magnesium nickel arsenide (Mg$_2$Ni$_3$As) (P6$_3$/mmc) by DFT-r2SCAN => volume-normalised absorption cross-section of a small spherical particle in water over 400–700 nm 16 μm²/μm³, volume-normalised absorption cross-section of a small spherical particle in water over 700–1350 nm 5.7 μm²/μm³